First-principles data

compound; method; remark; adsorption energy E_ads at the most favourable site (referenced to the free atom, positive means bound) [eV]; energy relative to ½ H2, at its deepest site [eV]
system of one H atom and a single unsupported 1H-WS2 sheet without defects; HSE06-D3(BJ) on r2SCAN+rVV10 geometries; barely checked against measurements; 0.41; 1.85